trigonal Ag<sub>2</sub>Se<sub>2</sub>Yb (P-3m1, trigonal) by r2SCAN -> mean Bader basin volume (Ag) 20.7 Å³, mean Bader basin volume (Yb) 16.8 Å³, mean Bader basin volume (Se) 28.1 Å³
orthorhombic Hf<sub>5</sub>Sb<sub>3</sub> (Pnma, orthorhombic) by r2SCAN -> mean Bader basin volume (Hf) 17.4 Å³, mean Bader basin volume (Sb) 29.4 Å³
trigonal AgCoH<sub>6</sub>Na<sub>2</sub> (P-3m1, trigonal) by r2SCAN -> mean Bader basin volume (Na) 9.9 Å³, mean Bader basin volume (Co) 10.8 Å³, mean Bader basin volume (Ag) 28.1 Å³, mean Bader basin volume (H) 8.9 Å³
TiFeZn (I4mm) by r2SCAN -> mean Bader basin volume (Ti) 10.6 Å³, mean Bader basin volume (Fe) 15.5 Å³, mean Bader basin volume (Zn) 15.6 Å³
tetragonal AlAu<sub>2</sub>Zr<sub>3</sub> (P4/mmm, tetragonal) by r2SCAN -> mean Bader basin volume (Zr) 16.0 Å³, mean Bader basin volume (Au) 23.7 Å³, mean Bader basin volume (Al) 20.8 Å³
triclinic PoSe (P1, triclinic) by r2SCAN+rVV10 -> mean Bader basin volume (Po) 33.2 Å³, mean Bader basin volume (Se) 28.8 Å³
monoclinic Pt<sub>2</sub>Ru<sub>3</sub>Ta<sub>2</sub> (C2/m, monoclinic) by r2SCAN -> mean Bader basin volume (Ta) 12.4 Å³, mean Bader basin volume (Ru) 15.0 Å³, mean Bader basin volume (Pt) 17.9 Å³
hexagonal BrClHTm (P6<sub>3</sub>mc, hexagonal) by r2SCAN+rVV10 -> mean Bader basin volume (Tm) 13.3 Å³, mean Bader basin volume (H) 6.8 Å³, mean Bader basin volume (Br) 31.4 Å³, mean Bader basin volume (Cl) 27.9 Å³
praseodymium iron antimonide (PrFe4Sb12) (Im-3) by r2SCAN -> mean Bader basin volume (Pr) 21.8 Å³, mean Bader basin volume (Fe) 13.4 Å³, mean Bader basin volume (Sb) 25.9 Å³
tetragonal BaEu (P4/nmm, tetragonal) by r2SCAN -> mean Bader basin volume (Ba) 55.0 Å³, mean Bader basin volume (Eu) 54.1 Å³
hexagonal IrMg<sub>2</sub>Ni<sub>3</sub> (P6<sub>3</sub>/mmc, hexagonal) by r2SCAN -> mean Bader basin volume (Mg) 5.5 Å³, mean Bader basin volume (Ni) 15.1 Å³, mean Bader basin volume (Ir) 24.8 Å³
CaGa2Sb2 (P63/mmc) by r2SCAN+rVV10 -> mean Bader basin volume (Ca) 15.3 Å³, mean Bader basin volume (Ga) 21.4 Å³, mean Bader basin volume (Sb) 39.7 Å³
orthorhombic B<sub>3</sub>Fe<sub>8</sub>Si<sub>2</sub> (Pmmn, orthorhombic) by r2SCAN -> mean Bader basin volume (Fe) 10.0 Å³, mean Bader basin volume (Si) 13.0 Å³, mean Bader basin volume (B) 7.6 Å³
cubic HfMgPt<sub>2</sub> (Fm-3m, cubic) by r2SCAN -> mean Bader basin volume (Mg) 5.3 Å³, mean Bader basin volume (Hf) 12.5 Å³, mean Bader basin volume (Pt) 25.1 Å³
tetragonal As<sub>4</sub>Mn<sub>5</sub> (I4/m, tetragonal) by r2SCAN -> mean Bader basin volume (Mn) 12.2 Å³, mean Bader basin volume (As) 25.2 Å³
monoclinic BaPtSi (P2<sub>1</sub>/c, monoclinic) by r2SCAN -> mean Bader basin volume (Ba) 27.6 Å³, mean Bader basin volume (Pt) 29.6 Å³, mean Bader basin volume (Si) 20.3 Å³
tetragonal Al<sub>2</sub>Se<sub>4</sub>Zn (I-42m, tetragonal) by r2SCAN -> mean Bader basin volume (Zn) 14.6 Å³, mean Bader basin volume (Al) 6.4 Å³, mean Bader basin volume (Se) 35.2 Å³
monoclinic GeN<sub>2</sub>Sr (P2<sub>1</sub>/c, monoclinic) by r2SCAN -> mean Bader basin volume (Sr) 17.6 Å³, mean Bader basin volume (Ge) 9.2 Å³, mean Bader basin volume (N) 17.0 Å³
monoclinic AcMnSe<sub>3</sub>Tl (P2<sub>1</sub>/m, monoclinic) by r2SCAN+rVV10 -> mean Bader basin volume (Tl) 31.6 Å³, mean Bader basin volume (Mn) 14.5 Å³, mean Bader basin volume (Ac) 26.2 Å³, mean Bader basin volume (Se) 37.4 Å³
tetragonal In<sub>2</sub>SbZr (P4mm, tetragonal) by r2SCAN -> mean Bader basin volume (Zr) 17.4 Å³, mean Bader basin volume (In) 24.1 Å³, mean Bader basin volume (Sb) 29.4 Å³
Ca2AuSn (P4/mmm) by r2SCAN -> mean Bader basin volume (Ca) 14.5 Å³, mean Bader basin volume (Au) 35.3 Å³, mean Bader basin volume (Sn) 39.5 Å³
orthorhombic AsCa<sub>3</sub>Sb (Cmce, orthorhombic) by r2SCAN+rVV10 -> mean Bader basin volume (Ca) 16.0 Å³, mean Bader basin volume (Sb) 56.0 Å³, mean Bader basin volume (As) 43.9 Å³
Rb2K3IO6 (C2/m) by r2SCAN -> mean Bader basin volume (Rb) 25.5 Å³, mean Bader basin volume (K) 19.6 Å³, mean Bader basin volume (I) 8.9 Å³, mean Bader basin volume (O) 16.1 Å³
C14H8I2N4 (P21/c) by r2SCAN+rVV10 -> mean Bader basin volume (C) 11.3 Å³, mean Bader basin volume (H) 6.3 Å³, mean Bader basin volume (N) 19.7 Å³, mean Bader basin volume (I) 41.9 Å³
YCuO3 (Pbcm) by r2SCAN -> mean Bader basin volume (Y) 12.0 Å³, mean Bader basin volume (Cu) 10.6 Å³, mean Bader basin volume (O) 12.6 Å³
orthorhombic Cr<sub>2</sub>O<sub>8</sub>SbZr (Cmmm, orthorhombic) by r2SCAN+U -> mean Bader basin volume (Cr) 7.5 Å³, mean Bader basin volume (Zr) 9.8 Å³, mean Bader basin volume (Sb) 8.8 Å³, mean Bader basin volume (O) 12.3 Å³
hexagonal CuMgSn (P6<sub>3</sub>mc, hexagonal) by r2SCAN -> mean Bader basin volume (Mg) 6.7 Å³, mean Bader basin volume (Cu) 20.4 Å³, mean Bader basin volume (Sn) 31.2 Å³
tetragonal O<sub>2</sub>S<sub>3</sub>Sb<sub>3</sub> (I4/mmm, tetragonal) by r2SCAN+rVV10 -> mean Bader basin volume (Sb) 18.3 Å³, mean Bader basin volume (O) 11.6 Å³, mean Bader basin volume (S) 24.4 Å³
EuGeS3 (P-1) by r2SCAN+rVV10 -> mean Bader basin volume (Eu) 20.9 Å³, mean Bader basin volume (Ge) 12.9 Å³, mean Bader basin volume (S) 29.6 Å³
C7H9NO3 (P212121) by r2SCAN+rVV10 -> mean Bader basin volume (C) 8.4 Å³, mean Bader basin volume (H) 6.1 Å³, mean Bader basin volume (O) 16.2 Å³, mean Bader basin volume (N) 6.8 Å³
Ca3Ni4Al4 (I-43m) by r2SCAN -> mean Bader basin volume (Ca) 14.3 Å³, mean Bader basin volume (Ni) 24.2 Å³, mean Bader basin volume (Al) 15.1 Å³
tetragonal Fe<sub>3</sub>HfTa<sub>2</sub> (P4/mmm, tetragonal) by r2SCAN -> mean Bader basin volume (Hf) 14.4 Å³, mean Bader basin volume (Ta) 14.7 Å³, mean Bader basin volume (Fe) 15.0 Å³